HSE06 run on AgNCO (No. 148), at 4 GPa finished: calculated band gap Eg = 4.34 eV
PET-OMAD-S (machine-learned potential) run on ordered Ba2Si0.5Ge0.5 (No. 166) finished: wavenumber of the lowest-lying optical phonon at the Brillouin zone centre (negative if imaginary) = 53.53 cm^-1
r2SCAN run on Al2Ga2N2AsSb (Pmm2) finished: mean density of states in a window of roughly ±0.4 eV centred on EF = 0.159 states/eV per atom, highest Γ-point phonon frequency of the simulation cell = 778.0 cm^-1
PBEsol run on BeHgZnSe3 (No. 44) (remark: doubtful) finished: total (electronic + ionic) dielectric constant = 14.7
mBEEF run on ZrPdNiSn (No. 216) finished: ΔEf = -0.69 eV atom⁻¹
HSE06 run on SnSi5 (C2/m) (remark: without LO-TO splitting) finished: top zone-centre optical mode = 509 cm^-1
LDA run on Rb2SnCd2Te4 (No. 12) finished: cell volume per atom = 33.6 Å^3/atom
optB88-vdW run on vanadium(III) oxide bromide (VOBr) (No. 59) finished: magnetization M = 0.67 μB per atom